{"formula": "tetragonal tin (Sn)", "sg": "I41/amd", "xc": "r2SCAN meta-GGA", "formation energy [eV/atom]": 0.2, "experimental value": "Sn (grey, Fd-3m): formation enthalpy = -2.09 kJ/mol (298 K, relative to white Sn)"}